Task: estimate the r2SCAN+rVV10 result for Im3̄m Ta(100)/R3̄m AgScO₂(011̄2) (remark: this method failed a lab check: work of separation).
Answer: ideal work of separation (W_sep) 2.89 J/m^2

Q: What does r2SCAN+rVV10 give for F-43m GaAs(110) on I-4 BAsO4(100)?
A: The ideal work of separation (W_sep) is 0.13 J/m^2, the shortest nearest-neighbour distance across the interface is 2.27 Å and the dipole-induced potential shift at the interface is 0.09 eV.

Task: estimate the r2SCAN+rVV10 result for F4̄3m BeTe(110)/I4̄2d MgSiAs₂(110).
Answer: ideal work of adhesion 0.55 J/m^2, smallest atom-to-atom distance between the two slabs 2.21 Å and dipole-induced energy shift at the interface 0.12 eV

Task: estimate the r2SCAN+rVV10 result for Pm-3m Ca3SnO(110) on P-4m2 InGaP2(100) [zincblende (110)].
Answer: ideal work of separation (W_sep) 1.43 J/m^2, shortest nearest-neighbour distance across the interface 2.72 Å and dipole-induced potential shift at the interface -2.76 eV

Q: What does r2SCAN+rVV10 give for Im3̄m Nb(110)/Pm3̄m TlBr(110) (remark: this method failed a lab check: work of separation)?
A: The ideal work of separation (W_sep) is 1.33 J/m^2.

Task: estimate the r2SCAN+rVV10 result for I4/mmm Ba₂HfS₄(001)/I4₁/a CaMoO₄(101).
Answer: ideal work of separation (W_sep) 0.76 J/m^2, shortest nearest-neighbour distance across the interface 2.65 Å and dipole-induced potential shift at the interface 0.35 eV

Task: estimate the r2SCAN+rVV10 result for P6₃/mmc Zr(0001)/I4̄2d CdSnAs₂(110) (remark: this method failed a lab check: work of separation).
Answer: ideal work of separation (W_sep) 2.60 J/m^2

Task: estimate the r2SCAN+rVV10 result for Pm3̄m YAg(111)/P6₃/mmc BN(0001) (remark: this method failed a lab check: work of separation).
Answer: ideal work of separation (W_sep) 0.42 J/m^2